Simulation summary

Q: What does r²SCAN+rVV10 give for the thallium lutetium zirconium sulfide TlLuZr3S8 [Cm]?
A: The mean atomic volume is 23.9 Å^3/atom.

Task: estimate the r²SCAN result for LaAl2Ge2 [P-3m1].
Answer: D_calc 4.99 g/cc, E_hull (compound itself excluded from the hull) -34 meV/atom, energy of cohesion 4.32 eV/atom and N(EF) 0.35 per eV per atom